DFT results

With LAK on r2SCAN geometries, we obtain for a Ga atom (bonded to 5 O at 1.84 to 2.08 Å) in amorphous InGaZnO4 of low density (4.75 g/cm³) (defect-free, quenched sample 7) (remark: such values missed their lab check; a learned potential made the glass) a C_Q(⁷¹Ga) of 14.8 MHz.

With rev-vdW-DF2, we obtain for SiBr2I on Si-terminated Mo3Si(110) (remark: this method missed its lab check) a formation energy w.r.t. HBr(g) + SiH4(g) + HI(g) + H2(g) of -4.19 eV.

Calculations on Ni diffusing by the vacancy mechanism in tungsten disilicide [I4/mmm] (on the Si sublattice, in a pair with one Si vacancy) with RPBE on r2SCAN geometries (remark: not checked against measurements; a lower, disordered structure isn't counted; activation energies built on it missed their lab check) yield an activation energy for migration within the (001) plane of 0.47 eV, an upper bound on the migration barrier for three-dimensional diffusion of 2.16 eV and a highest transition-state energy among the impurity hops, referenced to the ground-state impurity–vacancy complex of 0.47 eV.

With LAK on r2SCAN geometries, we obtain for a Ga atom (bonded to 4 O; to 5 O without the defect; 3.27 Å from the defect) at an O vacancy holding two H (charge 0; as two H on metals; the missing O was bonded to 1 In and 2 Ga; nearest metals Ga at 1.9 Å, In at 2.4 Å, In at 3.1 Å, Ga at 3.3 Å and Ga at 3.4 Å) in a-In-Ga-O (cation ratio In:Ga = 1:2) (remark: such values missed their lab check; a learned potential made the glass; includes a lasting rearrangement of the glass) a C_Q(⁷¹Ga) of 14.3 MHz.

Calculations on amorphous SiO2 on amorphous InGaZnO4 (interface index 2) with HSE06 (remark: one small model of the interface; this method missed its lab check) yield a valence band offset, VBM of amorphous InGaZnO4 minus VBM of amorphous SiO2 of 1.16 eV and a conduction band step going from amorphous InGaZnO4 up to amorphous SiO2 of 3.69 eV.

With rev-vdW-DF2, we obtain for the reaction SiBr4* → SiBr3* + Br* on Si-terminated C54-TiSi2(111) a dTS(Br-Si), breaking bond of 2.46 Å, a transition-state imaginary-mode wavenumber with immobile slab atoms, sign dropped of 60 cm^-1, a Bader charge on the adsorbate in the transition state (net) of -0.34 e and a ΔZPE‡ (forward) of -0.02 eV.

With HSE06, we obtain for Zn replacing Al (ZnAl) in sapphire (alumina) (charge +1, spin 1, about C3 symmetry, nucleus: Al with 6 O at 1.84 to 1.98 Å, 1.9 Å from the atom with the most spin, mean of 3 alike) (remark: the isotropic part lacks core polarization) a smallest-magnitude principal component of A(²⁷Al) of -5.44 MHz, an intermediate-magnitude principal value of the ²⁷Al hyperfine tensor of -7.21 MHz and a largest-magnitude principal component of A(²⁷Al) of -7.46 MHz.

Calculations on substitutional F at the O site in an amorphous SiO2 stack between Mo(110) electrodes with 1.8 extra O/nm² (interface 1, a-SiO2 side, 9.1 Å from the electrode's surface plane, site bonded to 2 Si, 8.9×10¹³ /cm²) with r2SCAN (remark: one site in one model; includes a wider rearrangement of the stack; a lone defect's would differ; not checked against measurements) yield a ΔEf at the gate-electrode Fermi level, F2 and O2 molecules as references of 2.21 eV.

Calculations on hydrogen at the coincidence interface joining Ru(0001) to a graphene bilayer (one solute in every 0.82 nm², 13:16 surface cells coincident, 13.9° twist, graphene lattice strained by -1% and -1%) with rev-vdW-DF2 (remark: the same calculation in r2SCAN missed its lab check; an idealized interface, with no sites tried inside the graphene) yield a Rice-Wang change in work of separation per solute atom, solute on the Ru fracture surface (negative if embrittling) of -0.43 eV.

With rev-vdW-DF2, we obtain for the reaction Al(Me-amd)(CH3)* → Al(CH3)* + Me-amd* on Ru(10-11) (Me-amd: N,N'-dimethylacetamidinate) (remark: this method missed its lab check) an activation energy from the adsorbed reactant of 0.35 eV.

With binary-encounter-Bethe (BEB) theory on Hartree-Fock orbitals with an ωB97M-V threshold, we obtain for gaseous CF3CH=CHCF3 (name: (E)-1,1,1,4,4,4-hexafluoro-2-butene) (remark: not checked against measurements) a ⟨σ_ion v⟩ for Maxwellian electrons at kT_e = 2 eV of 4e-17 m³/s, a ⟨σ_ion v⟩ for Maxwellian electrons at kT_e = 3 eV of 5e-16 m³/s, a ⟨σ_ion v⟩ for Maxwellian electrons at kT_e = 5 eV of 5.2e-15 m³/s and a ⟨σ_ion v⟩ for Maxwellian electrons at kT_e = 10 eV of 4.3e-14 m³/s.

Calculations on a Ga atom (bonded to 4 O; 3.53 Å from the defect) at interstitial H (charge +1; as a hydroxyl; nearest metals Ga at 2.4 Å, Zn at 2.4 Å, Ga at 2.6 Å, Ga at 3.1 Å and Ga at 3.2 Å) in a-Ga-Zn-O (cation ratio Ga:Zn = 5:1) with r2SCAN (remark: not checked against measurements; a learned potential made the glass; without the cell's charged background, about 0.2 eV higher per unit of positive charge; with the core hole its sign may differ) yield an initial-state Ga 1s core-level binding energy shift relative to the Ga average in the defect-free film of 0.29 eV and a Ga 1s binding energy shift in the initial-state approximation, relative to the same atom without the defect of 0.18 eV.

With r2SCAN+rVV10//rev-vdW-DF2, we obtain for the SiH2F* → SiH2* + F* step on the Si-terminated RhSi(011) slab (MnP prototype, axes b < a < c) (remark: not checked against measurements) a surface reaction energy ΔE, each adsorbate in its own cell of -0.22 eV.

With r2SCAN+rVV10, we obtain for the reaction [C4H10O3P]H* + HfI4 → [C4H10O3P]HfI3* + HI at a full inhibitor layer of butylphosphonic acid (bound by BuPO3H2 + OH* → PC4H10O3* + H2O; 3.3 per nm²) on amorphous HfO2 with 6.7 OH per nm² (1.19 nm² cell) (remark: one patch of a glass that a learned potential made) a partial charge of the reacting H atom at the transition state from Bader analysis of 0.26 e, a partial charge of the reacting O atom at the transition state from Bader analysis of -1.46 e, a partial charge of the reacting Hf atom at the transition state from Bader analysis of 2.37 e and a partial charge of the reacting I atom at the transition state from Bader analysis of -0.28 e.

With HSE06, we obtain for an oxygen–strontium divacancy (VO–VSr) in tetragonal strontium titanate (charge +1, spin 1/2, on the O site with 4 Sr and 2 Ti at a mean 2.49 Å, about C1 symmetry, nucleus: O with 2 Ti at 1.95 to 1.98 Å and 2 Sr at 2.60 to 2.67 Å, 2.89 Å from the atom with the most spin, mean of 2 alike) (remark: this charge is never the stable one; some of the distortion may be the host's own) a p-orbital spin population in the atom's PAW sphere of 0.021 electrons.

Calculations on Sb_S point defect in suspended monolayer 2H-WS2 with HSE06 (remark: a lower bound, as the guest's own compounds aren't counted; not checked against measurements) yield a neutral-state formation energy at W-rich chemical potentials, with solid antimony as the Sb source of 1.51 eV and a neutral-state formation energy at S-rich chemical potentials, with solid antimony as the Sb source of 2.88 eV.

Calculations on MoCl5 adsorbed on a full inhibitor layer of butanal (bound by butanal → C4H7O* + ½ H2; 5.9 per nm²) on bare Mo(110) surface (1.54 nm² surface unit cell) with r2SCAN+rVV10 (remark: not checked against measurements; it binds more strongly between the inhibitors; the adsorbed precursor is ionized, so this holds only at about one per cell) yield a non-dissociative adsorption energy (negative if bound) of -1.69 eV.

With HSE06, we obtain for the B-for-Si substitution at an undercoordinated Si site (three Si–N back bonds, one dangling bond) near the interface in SiO2-capped Si3N4 (6.8 Å into the a-Si3N4 from interface 1) (remark: one site in one model; this method missed its lab check) a defect level (0/-2) above EV of a-Si3N4 of 3.03 eV.

Calculations on a Cl atom (in ClMoO2; bonded to Mo, and to Sn of the surface) of the adsorbed product of the step MoO2Cl2 → MoO2Cl* + Cl* on bare SnO2 rutile (110) surface (adsorbed at an areal density of 0.78/nm²) with HSE06 ΔSCF on r2SCAN+rVV10 geometries (remark: its lab check passed, but had no case like this; the product may have lower forms) yield a BE(Cl 2p3/2) relative to E_vac of the surface prior to adsorption (single-line experimental calibration) of 205.63 eV.

Calculations on an In atom (bonded to 5 O and 1 H; to 6 O without the defect; 1.89 Å from the defect) at an O vacancy holding two H (charge 0; as two H on metals; the missing O was bonded to 1 In, 1 Ga and 1 Zn; nearest metals Zn at 1.5 Å, Ga at 2.0 Å, In at 2.2 Å, Ga at 2.8 Å and Zn at 3.7 Å) in a-In–Ga–Zn–O with cation ratio In:Ga:Zn = 2:1:1 with r2SCAN (remark: such values missed their lab check, which had only other elements; a learned potential made the glass) yield a nuclear quadrupole interaction constant C_Q(¹¹⁵In) of 165 MHz and an electric field gradient asymmetry parameter of 0.85.

With r2SCAN, we obtain for Be replacing Ga complexed with an interstitial H atom (Be_Ga–H_i) in wurtzite gallium nitride [P6_3mc] (charge 0, C3v symmetry, local vibrational mode: the 4th highest of 5, in a phonon gap) (remark: its lab check passed, but had no case like this) a H→D isotope shift of the defect's harmonic vibrational frequency of -5.1 cm^-1, a harmonic H/D frequency ratio with the defect's H replaced by D of 1.011 and a harmonic ¹⁴N → ¹⁵N isotope shift for an N atom 1.01 Å from the defect H atom of -5.3 cm^-1.

With HSE06 at r2SCAN's lattice, we obtain for a substitutional Be impurity (BeSi) in c-silicon (charge -2, Td symmetry, local vibrational mode: the only one, 3-fold degenerate) a vibrational wavenumber in the harmonic approximation using a cell with 64 sites and a single k point of 611 cm^-1.

Calculations on the band of the N-H stretch of hydrogen-bonded NH bonded to two Si (2 modes per cell) at the reacting site after the step N-H* + SiMe2(NMe2)2 → N-SiMe(NMe2)2* + CH4 on (0001) surface of β-Si3N4 bearing 6.0 NH2 and 6.0 NH per square nanometer (1.5 nm² supercell) with PBEsol (remark: the product may have lower forms) yield an average bond length for the stretching mode of 1.043 Å.

With ωB97M-V with measured sublimation enthalpies and rev-vdW-DF2's formation energy of the solid, we obtain for the reaction 2 Ru(dmbd)(CO)3(g) + Si3H8(g) → Ru2Si3(s) + 6 C2H2(g) + 6 CO(g) + 8 H2(g) (dmbd: 2,3-dimethylbutadiene) (remark: this method missed its lab check) an enthalpy of reaction at 298 K of 12.82 eV.

With r2SCAN+rVV10, we obtain for the ligand transfer F* + Si(CH3)4 → CH3* + SiF(CH3)3, which hands CH3 to the added Hf atom (originally bonded to 6 F) on HfF4(100) slab with one more HfF4 unit (surface unit cell of 1.52 nm²) (remark: this method missed its lab check on barriers) an activation barrier relative to the adsorbed state of 1.47 eV, a transition-state energy relative to the separated reactants of 1.01 eV, a reverse activation energy from the adsorbed products of 1.29 eV and a highest overall barrier between any state and a later state, with the desorption step counted of 1.47 eV.

With r2SCAN, we obtain for an In atom (bonded to 6 O; 2.30 Å from the defect) at an O vacancy holding one H (charge +1; as H on metal; the missing O was bonded to 3 In and 1 Zn; nearest metals In at 2.0 Å, In at 2.3 Å, In at 2.5 Å, Zn at 2.6 Å and Zn at 2.6 Å) in a-In-Zn-O (cation ratio In:Zn = 1:1) (remark: not checked against measurements; a learned potential made the glass; without the cell's charged background, about 0.2 eV higher per unit of positive charge; with the core hole its sign may differ) an initial-state In 1s core-level binding energy shift relative to the In average in the defect-free film of -0.13 eV and an In 1s binding energy shift in the initial-state approximation, relative to the same atom without the defect of -0.27 eV.

Calculations on the reaction Ir(C2H4)2* → Ir(C2H4)* + C2H4* on Ir(111) with optB88-vdW//rev-vdW-DF2 (remark: this method puts whole depositions too far uphill) yield a surface reaction energy ΔE, each adsorbate in its own cell of -0.24 eV.

Calculations on the gas-phase reaction Mo(NMe2)6 → MoH(NMe2)5 + MeN=CH2 with r2SCAN-D4//ωB97M-V (remark: not checked against measurements) yield a ΔH^‡(298 K), single step of 232.7 kJ/mol.

Calculations on the reaction Si-CH3 + H2 → Si-H + CH4 of one molecule with one Si-CH3 bond in amorphous hydrogenated silicon carbonitride (a-SiCN:H) containing 39 at.% hydrogen (Si36N22C28H54 model) (attack at the Si of one SiN2C2 unit, 1.85 Å bond picked for low final-state energy, leaving C attached to 3 H and 1 Si at 108°, 110° and 114° to this bond) with PBE0-D3(BJ) on r2SCAN+rVV10 geometries (remark: barely checked against measurements; the glass is a bond-switching model; other bonds change too; probably about 0.2 eV too low, to judge by coupled cluster on molecules) yield an energy of the transition state with respect to the separated reactants (free molecule and glass) of 2.75 eV and an activation energy Ea from the lowest-energy pre-reaction state at the bond of 2.84 eV.

Calculations on N replacing O (NO) in wurtzite zinc oxide [P6_3mc] (net magnetization 1 μB (q = 0), 0 μB (q = -1)) with HSE06 (remark: this level is far from its measurements; such energies were too low in their lab check) yield a vertical optical emission energy, conduction band to defect, charge 0 before capture of 0.41 eV, a vertical defect-to-conduction-band transition energy, initial charge -1 of 1.82 eV, a vertical optical emission energy, defect to valence band, charge -1 before capture of 0.73 eV and a vertical absorption energy for exciting a valence band electron to the defect at charge 0 of 2.14 eV.

With LDA on r2SCAN+rVV10 geometries, we obtain for an M-phase (P21/c) ZrO2 (-111) film with 8 layers of metal ions and vacuum on both sides (with 4 adsorbed H2O per face in a 44 Å² surface unit cell) (remark: not checked against measurements) a formation energy relative to monoclinic P21/c bulk and gas-phase H2O at 0 K of -140.0 meV per cation.

With r2SCAN, we obtain for a Ga atom (bonded to 4 O; 3.77 Å from the defect) at an O vacancy holding one H (charge +1; as H on metal; the missing O was bonded to 3 In; nearest metals In at 2.1 Å, In at 2.2 Å, In at 2.6 Å, Zn at 3.3 Å and Zn at 3.5 Å) in a-In–Ga–Zn–O with cation ratio In:Ga:Zn = 3:1:2 (remark: not checked against measurements; a learned potential made the glass; without the cell's charged background, about 0.2 eV higher per unit of positive charge; with the core hole its sign may differ) an initial-state Ga 1s core-level binding energy shift relative to the Ga average in the defect-free film of -0.20 eV and a Ga 1s binding energy shift in the initial-state approximation, relative to the same atom without the defect of -0.09 eV.